DFT results

Sr2InTaO6 (space group Fm-3m)
functional: r2SCAN
bulk modulus: 166 GPa

CuAl2-type iron digermanide
functional: r2SCAN
bulk modulus: 118 GPa

KNi2AlO6 (space group P63/mcm)
functional: r²SCAN+rVV10
bulk modulus: 76 GPa

NaMgAs (space group P4/nmm, #129)
functional: r²SCAN+rVV10
bulk modulus: 38 GPa

BiCuS2 (space group Pnma)
functional: r2SCAN
bulk modulus: 55 GPa

Sc3B2N4 (space group P-1, #2)
functional: r2SCAN
bulk modulus: 178 GPa

PrMo2Si2C (space group P4/mmm)
functional: PBE
bulk modulus: 171 GPa

MgNiSi (space group Ama2, #40), no spin
functional: r2SCAN
bulk modulus: 132 GPa